DFT results

At the HISS level, Al on Si's site next to C on Si's site in β-Si3N4 [P63/m] (net spin 2 μB at charge +1 and 1 μB at charge 0) (remark: the same atoms are lower as another defect; a lower electronic state was found; such values missed their lab check) shows a reorganisation energy λ for q = +1, starting at the q = 0 equilibrium geometry of 0.93 eV, an electron–phonon coupling strength (Huang–Rhys factor) in charge state +1, from the geometry of charge state 0 of 16, a ħω_eff, charge state q = +1, along the +1/0 configuration coordinate of 51 meV, a reorganisation energy λ for q = 0, starting at the q = +1 equilibrium geometry of 1.05 eV, an electron–phonon coupling strength (Huang–Rhys factor) in charge state 0, from the geometry of charge state +1 of 18 and a ħω_eff, charge state q = 0, along the +1/0 configuration coordinate of 51 meV.
At the HSE06 level, Mo on Ti's site in rutile TiO2 [P42/mnm] (net spin 2 μB at charge 0 and 3 μB at charge -1, in a metastable form at charge 0) (remark: depends on the cell's size; such values missed their lab check) shows a reorganisation energy λ for q = 0, starting at the q = -1 equilibrium geometry of 0.75 eV, an electron–phonon coupling strength (Huang–Rhys factor) in charge state 0, from the geometry of charge state -1 of 20, a ħω_eff, charge state q = 0, along the 0/-1 configuration coordinate of 28 meV, a reorganisation energy λ for q = -1, starting at the q = 0 equilibrium geometry of 0.67 eV, an electron–phonon coupling strength (Huang–Rhys factor) in charge state -1, from the geometry of charge state 0 of 19 and a ħω_eff, charge state q = -1, along the 0/-1 configuration coordinate of 26 meV.
According to RPBE//r2SCAN+rVV10, the reaction HCl(g) → HCl(surface, split or whole) on AlN(0001) with 75% of the surface Al atoms terminated by NH2 and 25% by NH3, after adsorption of 2.0 HCl/nm² (periodic surface cell, 1.00 nm² in area) (remark: not checked against measurements; a rebuilt layer, which a real surface needn't reach; the polar slab has an unscreened field) has an integral reaction energy at this coverage, averaged from zero coverage of -1.20 eV and an incremental reaction energy, averaged from 1.0 per nm² up to this coverage of -1.13 eV.
According to r2SCAN-D4/SMD//B3LYP-D4 with no outer waters, the aqueous conversion of [Ge(C7H4O3)(OH)4]²⁻ (octahedral, singlet, ligand bound by 1 carboxyl O and 1 phenolic O) to [Ge(C7H4O3)(OH)4]²⁻ (trigonal bipyramidal, singlet, ligand bound by 1 phenolic O) (ligand, in any protonation state: salicylate) (remark: not checked against measurements) has a standard-state Gibbs free energy change (25 °C) of 16.0 kJ/mol.
According to PBEsol on HSE06 geometries, a chlorine atom occupying an oxygen lattice site neighboring a scandium atom occupying a zirconium lattice site (ClO–ScZr) in monoclinic ZrO2 (charge +1, spin 1/2, on the O site with 3 Zr at a mean 2.09 Å, about C1 symmetry, nucleus: Zr with 7 O at 2.04 to 2.27 Å, 2.18 Å from the atom with the most spin) (remark: this charge is never the stable one) has a ⁹¹Zr nuclear quadrupole coupling constant (NQCC) of 11.0 MHz and a Voronoi atomic spin population ρ of -0.012 electrons.
According to r2SCAN, a Zn atom (neighbours O at 1.93, 1.94 and 1.96 Å; H at 1.70 Å; nearest metal In at 2.96 Å; 1.7 Å from the defect) at interstitial H (charge -1; as H on metal; nearest metals Zn at 1.7 Å, In at 1.9 Å, Zn at 2.5 Å, Ga at 2.9 Å and In at 3.2 Å) in non-crystalline In–Ga–Zn oxide with [In]:[Ga]:[Zn] = 5:1:3 (remark: not checked against measurements; a learned potential made the glass; usually not the lowest form at this charge; without the cell's charged background, about 0.2 eV higher per unit of positive charge; with the core hole its sign may differ) has an initial-state Zn 1s binding energy relative to the average for zinc in the defect-free film of 0.46 eV and a Zn 1s binding energy shift in the initial-state approximation, relative to the same atom without the defect of -0.01 eV.
At the PBEsol level, the band of the bend of CH bonded to two C and Ru (mixed with the C-C stretch of CH bonded to two C and Ru; the 5th highest in wavenumber of 7 such; 7 modes per cell) at the reacting site after the step RuCp2 → C10H9Ru* + H* (RuCp2 dissociates at a C-H bond of a ring) on Ir(111) covered by a quarter monolayer of fcc-hollow O in a (2×2) structure (computational cell 1.0 nm² in area) (remark: not checked against measurements; the product may have lower forms) shows an IR intensity per cell with the field normal to the surface of 4.3 km/mol.
At the r2SCAN level, an In atom (bonded to 5 O; to 6 O without the defect; 2.06 Å from the defect) at an O vacancy (charge 0; the missing O was bonded to 2 In and 2 Zn; nearest metals Zn at 1.7 Å, In at 1.8 Å, In at 2.1 Å, Zn at 2.3 Å and Zn at 3.0 Å) in amorphous indium-zinc oxide (1:1 In:Zn) (remark: not checked against measurements; a learned potential made the glass; with the core hole its sign may differ) shows an initial-state In 1s binding energy relative to the average for indium in the defect-free film of -0.01 eV and an In 1s binding energy shift in the initial-state approximation, relative to the same atom without the defect of 0.39 eV.